Computed values

formula, space group, system, functional, remark, result, experimental value
La2PbSe, P4/mmm, -, r²SCAN, -, logarithmic average phonon frequency ω_log in r2SCAN 10.7 meV; twice the first moment of the Eliashberg function α²F(ω) 17 meV², -
LiGaTi2O6, P-31m, -, r²SCAN, -, crystal density 4.62 g/cm3; formation energy with respect to competing phases 184 meV/atom; cohesive energy of the solid 5.79 eV atom⁻¹, -
Sr3Ru2Sb4O18, P-31m, -, HSE, -, computed direct gap Eg^dir 2.49 eV, -
Sc3Hf2Pt2Au3Sn5, Imm2, "temperature: 300, bands: hse06, carriers: holes, doping: 19", "strained cells' levels (r²SCAN, without spin-orbit coupling)", -, valence-band deformation potential 2.6 eV, -
RbNa2Bi, Fm-3m, -, r²SCAN+rVV10, -, volume 31.3 Å3/atom, -
silver gallium telluride, R3m, -, HSE06+D3, -, heat of formation -0.13 eV atom⁻¹, "AgGaTe2 (I-42d): formation enthalpy -140.2 kJ/mol, or -0.3633 eV/atom"
KNa4Ca4(AsO4)4F, P1, -, HSE, -, computed band gap Eg 5.71 eV, -
cubic antiperovskite Sr3SiO, Pm-3m, (211) surface, r²SCAN+rVV10, -, work function 2.33 eV, -
Ga3SiAsTeSe2, P3m1, -, vdW-DF3-opt2, -, crystal density 4.89 g/cm3, -
Mo2Zn3Ga, P63/mmc, -, r²SCAN, -, computed band gap Eg 0.00 eV, -
IrPS, P213, -, r²SCAN+rVV10, -, volume 15.1 Å3/atom, -
BaYHfN3, C2/c, -, HSEsol, without LO-TO splitting, highest phonon wavenumber at q = 0 (without LO–TO splitting) 749 cm⁻¹, -
NiV3O8, P1, -, r²SCAN+U, the magnetic order is undecided, net magnetization 0.25 Bohr magnetons per atom, -
ZrTa2C2, Immm, -, r²SCAN, -, shear modulus μ 143 GPa; Young's modulus (Y) 352 GPa, -
FePt2SbO8, P2, -, HSE, without scattering by spins, "κph(300 K) along a from HSE06 Boltzmann transport calculations 33.17 W/mK; phononic thermal conductivity κph parallel to the crystallographic b axis at 300 K from the BTE at the HSE06 level 37.25 W/mK; lattice thermal conductivity along the c axis at 300 K (BTE, HSE06) 37.87 W/mK; average isotopically pure lattice thermal conductivity at 300 K (BTE, HSE06) 36.41 W/mK; largest principal value of the lattice thermal conductivity tensor at 300 K (HSE06, phonon BTE) 38.45 W/mK", -
NbSi2P4, R3m, -, optB86b-vdW, -, heat of formation -0.34 eV atom⁻¹, -